formula & case & functional & Pt–P nearest-neighbour bond length for charge +2 [angstrom] & displacement of Pt from the lattice site in charge state +2 [angstrom] & Pt–P nearest-neighbour bond length for charge -2 [angstrom] & displacement of Pt from the lattice site in charge state -2 [angstrom] \\
\hline
cubic aluminum phosphide & platinum replacing aluminum (Pt$_{Al}$) & r2SCAN meta-GGA & 2.33 & 0.02 & 2.35 & 0.08 \\